First-principles data

[r²SCAN, intrinsic part, bands filled at 300 K] LaPtAg (Cmcm): σ_SH (r2SCAN, spin ∥ spin current) = 87 ħ/e S/cm, spin Hall conductivity σ_SH from the r2SCAN meta-GGA = 257 ħ/e S/cm
[r²SCAN, intrinsic part, bands filled at 300 K] Ca2Rh3Al (R-3m): σ_SH (r2SCAN, spin ∥ spin current) = 167 ħ/e S/cm, spin Hall conductivity σ_SH from the r2SCAN meta-GGA = 175 ħ/e S/cm
[r²SCAN, intrinsic part, bands filled at 300 K] Sn3Te4 (R-3m): σ_SH (r2SCAN, spin ∥ spin current) = 77 ħ/e S/cm, spin Hall conductivity σ_SH from the r2SCAN meta-GGA = 65 ħ/e S/cm
[r²SCAN, intrinsic part, bands filled at 300 K] YHf3N4 (P63/mmc): σ_SH (r2SCAN, spin ∥ spin current) = 63 ħ/e S/cm, spin Hall conductivity σ_SH from the r2SCAN meta-GGA = -55 ħ/e S/cm